## NiRh3Al4 (I4/mmm)
the RPA on formation and cohesion (on r2SCAN's orbitals) results
formation energy by the RPA: -0.94 eV per atom
cohesive energy by the RPA: 5.21 eV per atom